| crystal | space group | case | theory | remark | result |
|---|---|---|---|---|---|
| LaCu2BiS4 | P2/m, No. 10 | - | DFT-r2SCAN | - | ΔHf -0.83 eV atom⁻¹ |
| ordered YSi1.25Ge0.75 | C2, No. 5 | keeping the Y4Sn3Si5 lattice | DFT-r2SCAN | - | mean NN distance 2.673 angstrom; mean distance between the germanium site and the 3 closest atoms 2.663 angstrom |
| NbAuIn | P6_3/mmc, No. 194 | keeping the NbAuAl lattice | DFT-r2SCAN | - | mean NN distance 2.688 angstrom; mean distance between the indium site and the 3 closest atoms 2.562 angstrom |
| TaTi3C2Si2 | Pmm2 | at 3 GPa | OFR2 | doubtful: the average over energy may be far from the value at the Fermi level itself, and can even change the other way | near-Fermi-level density of states (DOS, window half-width ≈ 0.2 eV) 0.520 states/eV per atom |
| Na2Ba2UO2S4 | P-1, No. 2 | under biaxial strain of +4.5% in the (001) plane | DFT-r2SCAN | without LO-TO splitting | top zone-centre optical mode 664 cm-1 |
| NaO2Cl | Cmcm, No. 63 | - | DFT (LDA) | - | calculated minimum direct band gap 2.718 eV |
| ScPt5Sb | P4/mmm, No. 123 | - | DFT-PBEsol | without LO-TO splitting | top zone-centre optical mode 257 cm-1 |
| SnHg3S4 | P-43m, No. 215 | under biaxial strain of +2% in the (001) plane | DFT-r2SCAN | doubtful | harmonic mean of the directional hole effective masses 1.099 m₀ |
| HfPdAu6 | C2/m | C2/m order with 83% unlike pairs | DFT-HSE06 | doubtful: it includes the strain energy of another functional's geometry | total energy minus that of the C2/m configuration in which 50% of pairs are unlike 27.08 meV per atom |
| SrCuSeF | P4/nmm, No. 129 | under biaxial strain of -1.5% in the (001) plane | DFT-r2SCAN | - | optical absorption threshold at 10 per micron 3.110 eV; reflectivity R(λ = 589 nm) 20.24 %; refractive index at 589 nm 2.632; 589 nm extinction coefficient 0.089; refractive index at 193 nm 2.626; 193 nm extinction coefficient 0.979 |
| C11H20N2O3 | P1 | - | rVV10 | - | ΔHf -0.35 eV atom⁻¹ |
| HfVF6 | I4/mmm, No. 139 | - | DFT-r2SCAN | - | net magnetic moment μ 0.00 μB/atom |
| ZnIn2 | Fm-3m, No. 225 | - | PET-OMat-S (machine-learned potential) | - | lowest Γ-point phonon frequency excluding acoustic modes (imaginary reported as negative) 93.90 cm-1 |
| Ga4TiO8 | C2/m, No. 12 | at 2 GPa | MS-PBEl | - | calculated electronic band gap 2.98 eV |
| ordered PbS0.25Se0.25Te0.5 | Pmm2, No. 25 | - | DFT-PBEsol | - | energy relative to the Pmmm ordering -32.87 meV per atom |
| Pb4CdSeTe4 | I4/mmm, No. 139 | - | SevenNet-l3i5 (machine-learned potential) | - | lowest Γ-point phonon frequency excluding acoustic modes (imaginary reported as negative) -77.40 cm-1 |